Computed values

Calculations on rhombohedral AISe (AgInSe2) (R-3m) with r²SCAN yield a density of 7.00 g/cm³, an energy above competing phases of 66 meV/atom, a cohesive energy of 3.05 eV/atom and a states at Fermi level of 0.15 per eV per atom. As measured, AgInSe2 (I-42d) has a cohesive energy of 3.122 eV per atom (mass spectrometry). As measured, AgInSe2 (chalcopyrite, I-42d) has a density of 5.81 g/cm³ (X-ray).

Calculations on Hf2CS2 (P-3m1) with r2SCAN+rVV10 yield a volume of 18 Å³ per atom.

Calculations on interstitial H in TmPdAs (Pnma) with r²SCAN (remark: 4f moments left out) yield a change of the cell's net moment with one H atom added of 0.00 μB.

With HSE, we obtain for Ac3Ta3N8 (P4/mbm) a theoretical band gap of 0.0 eV.

With r²SCAN, we obtain for hexagonal Sc2NI (P6_3/mmc) a volume of 18 Å³ per atom.

With r²SCAN, we obtain for rhombohedral Cu11IrNi14Co18 (R3m) (remark: the magnetic order is undecided) a magnetisation of 1.03 T and a size of the spin polarisation at Fermi level of 51 %.

With HSE06+D3, we obtain for triclinic N2H8ThW6S20Br14 (P-1) a theoretical band gap of 3.0 eV.

Calculations on cubic Ga3Fe20B6 (Fm-3m) (elements: metals) with r²SCAN yield an energy of the cheapest swap of two unlike atoms of 0.74 eV.

Calculations on tetragonal Nb5Hf11N16 (I4mm) with GGA-PBEsol yield a magnetic moment of 0.0 μB per atom.

With r2SCAN+U, we obtain for orthorhombic V3NbMg4F16 (Immm) a theoretical band gap of 1.5 eV.

Calculations on trigonal CuRu2Li (P-3m1) with r2SCAN+rVV10 yield a magnetic moment of 0.0 μB per atom.

With r²SCAN, we obtain for tetragonal Co2V (P4_2/mnm) a largest atomic moment of 1.74 μB, a magnetisation of 0.73 T, a size of the spin polarisation at Fermi level of 36 % and a lead of parallel spins over the best other order of 12 meV per magnetic atom.